1. cubic gallium monophosphide, (S<sub>P</sub> + V<sub>Ga</sub>) complex, charge 0, spin 1, about C3v symmetry, nucleus: P with 3 Ga at 2.34 to 2.36 Å, with the most spin, mean of 3 alike: HSE06 (remark: the isotropic part lacks core polarization) ³¹P A-tensor principal component of least magnitude 166 MHz, intermediate-magnitude principal value of the ³¹P hyperfine tensor 169 MHz, strongest principal phosphorus-31 hyperfine coupling 399 MHz